DFT results

Compound, Functional, Remark, Result
SrZrO3/SrSnO3 heterojunction on a (001) LaScO3 substrate, a dielectric-dependent hybrid with spin–orbit coupling, this method failed a lab check: barrier for electrons, electron barrier from the first layer into the second -1.75 eV
rhombohedral Bi2GeTe4 (0001) covered by hexagonal MoSe2 (0001), r²SCAN+rVV10 with HSE06 band edges, -, valence offset (film less substrate) -0.129 eV; conduction offset (film less substrate) 0.929 eV
"hexagonal Nb2GaC (0001) covered by cubic RuAl (110), coincidence cell 2", r²SCAN+rVV10, -, work of separation 5.23 J/m²; shortest distance across 2.55 Å; contact potential 0.106 eV
GeS/HfSe3 bilayer, r²SCAN+rVV10 with HSE06 band edges, -, electron barrier from the lower sheet into the upper 1.52 eV
In0.0625Al0.5Ga0.4375As/AlAs heterojunction on a (110) GaAs substrate, HSE06 with spin–orbit coupling, -, electron barrier from the first layer into the second -0.232 eV; hole barrier from the first layer into the second 0.327 eV; calculated first layer's gap 1.87 eV; calculated second layer's gap 1.97 eV
cubic CdS (110) covered by cubic InAs (110), r²SCAN+rVV10 with HSE06 band edges, -, valence offset (film less substrate) 1.39 eV; conduction offset (film less substrate) -0.434 eV
tetragonal Sr4As2O (001) covered by orthorhombic Mo2C (111), r²SCAN+rVV10, this method failed a lab check: work of separation, work of separation 1.72 J/m²
hexagonal AlN (11-20) covered by cubic Ar (100), r²SCAN+rVV10, -, work of separation 0.192 J/m²; shortest distance across 3.05 Å; interface dipole -0.727 eV